First-principles data

At the PET-OMat-S (machine-learned potential) level, Co3NiSe4S4 (C2/m) (remark: doubtful: it includes the strain energy of another functional's geometry) shows a mixing energy relative to Co3NiSe8 and Co3NiS8 in the C2/m structure of -6.859 meV per atom.
At the PET-OMat-S (machine-learned potential) level, Co3NiSe2S6 (C2/m) (remark: doubtful: it includes the strain energy of another functional's geometry) shows a mixing energy relative to Co3NiSe8 and Co3NiS8 in the C2/m structure of -0.280 meV per atom.